Calculated properties

## Ge3C (11-20) surface in P3m1, thickness t = 5.4 Å
vdW-DF-cx results
remark: doubtful: it includes the strain energy of another functional's geometry
surface energy: 0.6 J/m2

## ZnBe5O6 in Cm, neutral O-site vacancy (V_O) (site 1 of 6), 36-atom simulation cell, with respect to the elemental phases
DFT-PBEsol results
remark: doubtful: it includes the strain energy of another functional's geometry
formation energy: 7.6 eV

## GaCa (100) surface in Cmcm, thickness t = 7.9 Å
DFT-PBEsol results
density of states within about 0.2 eV of the Fermi level: 0.587 states/eV per atom

## CdSiN2 in R3m, Cu substituting for Cd, 1 in 7
DFT-PBE results
substitution energy: -0.2 eV

## AlGa2In2P5 in Cm
SevenNet-l3i5 (machine-learned potential) results
bulk modulus: 64 GPa

## YAl3N4 in C2/m, (100) surface, 9.9 Å film
DFT-PBE results
ionization potential: 3.8 eV

## WSTe in P-6m2, neutral W-site vacancy (V_W) (next to 6 Te), simulation box of 36 atoms
DFT (LDA) results
remark: doubtful
net spin moment of the cell: 0.156 μB
largest spin moment on one atom: 0.021 μB

## ordered InAs0.4Sb0.6 in R3m, Mg substituting for In (Mg_In) (site 2 of 5), 6.67% Mg-doped
DFT-PBEsol results
lattice constant a: 4.471 Å
lattice constant c: 55.19 Å
mean distance from the doped site to its 4 nearest neighbours: 2.702 Å
change in volume per atom: -0.657 %

## TiO in P-62m
DFT (LDA) results
remark: doubtful
density of states within about 0.2 eV of the Fermi level: 0.135 states/eV per atom

## wurtzite InAs (10-10) surface, thickness t = 11.3 Å
MACE-MPA-0 (machine-learned potential) results
surface energy: 0.4 J/m2
measured: InAs (F-43m): surface energy 0.43 J/m² (single crystal, (110) face, indentation)

## Nb2PbBaO6 in Fm-3m, neutral antisite Pb on the Nb sublattice (Pb_Nb), simulation box of 30 atoms
DFT (r2SCAN) results
density of states within about 0.4 eV of the Fermi level: 0.204 states/eV per atom

## SnGe3Si2N8 in Pm, Ga substituting for Si (Ga_Si) (site 1 of 2), sublattice concentration 1/4
PET-OMat-S (machine-learned potential) results
substitution energy: 2.4 eV

## BiPbAg2Li4 in R3m, Al substituting for Li (Al_Li) (next to 4 Ag and 4 Li), sublattice concentration 1/16
DFT-PBE results
density of states within about 0.4 eV of the Fermi level: 0.172 states/eV per atom

## TaNbS2Se2, isolated sheet
DFT-PBE results
remark: doubtful
density of states within about 0.4 eV of the Fermi level: 0.646 states/eV per atom

## Mo2Ta2CN3 in P3m1, neutral Mo-site vacancy (V_Mo) (site 2 of 2), simulation box of 32 atoms
DFT-PBEsol results
mean outward shift of the defect site's first shell of neighbours: 0.041 Å
largest shift of a host atom: 0.145 Å

## SrPtSi in P213, neutral Pt interstitial, 24-atom cell, from the pure elements
DFT-PBE results
formation energy: 1.0 eV

## In3Al2ScN6 (010) surface in C2/m, thickness t = 4.7 Å
DFT-PBEsol results
mean distance to the nearest neighbour: 2.078 Å
distance between the film's outermost nuclei: 3.474 Å
shortest distance between two atoms: 1.955 Å

## Zn2MgO3 in I-4m2, neutral Zn-site vacancy (V_Zn), simulation box of 30 atoms
DFT-PBEsol results
mean outward shift of the defect site's first shell of neighbours: 0.227 Å
largest shift of a host atom: 0.260 Å

## Cd3ZnSe2STe in Pm
DFT (r2SCAN) results
volume: 28 Å³/atom

## BaH2 (100) surface in Pnma, thickness t = 6.6 Å
WC results
theoretical smallest direct gap: 2.720 eV

## Ga2InP2As in Imm2
HSE06@PBE results
theoretical band gap: 1.5 eV

## Al5YN6 in P2/m
DFT-PBEsol results
electron effective mass: 0.42 m_e

## Sn2HfS6, isolated sheet
revPBE results
ionization potential: 6.7 eV

## TiAl, (110) film, about 10 Å thick ({100} on the underlying cubic axes), with Si for the outermost Al
DFT-PBE results
magnetic moment: 0.0 μB/atom